Calculated properties

| compound | space group | method | electron-phonon coupling λ in r2SCAN |
|---|---|---|---|
| InTi2C MAX phase | - | linear response in r²SCAN | 0.13 |
| Zr3Al | Pm-3m | linear response in r²SCAN | 0.45 |